LAK on r²SCAN geometries predicts that an O atom (bonded to 3 In and 1 Ga; 3.06 Å from the defect) at interstitial H (charge -1; as a hydroxyl; nearest metals Ga at 2.4 Å, In at 2.4 Å, Zn at 2.5 Å, Zn at 2.7 Å and In at 3.1 Å) in amorphous In-Ga-Zn oxide (In:Ga:Zn = 2:2:1) (remark: such values missed their lab check; a learned potential made the glass; metals trap two of the electrons, and in HSE06 such forms are almost never as stable as charge +1; includes a lasting rearrangement of the glass) has a ¹⁷O quadrupolar coupling constant C_Q of 1.14 MHz.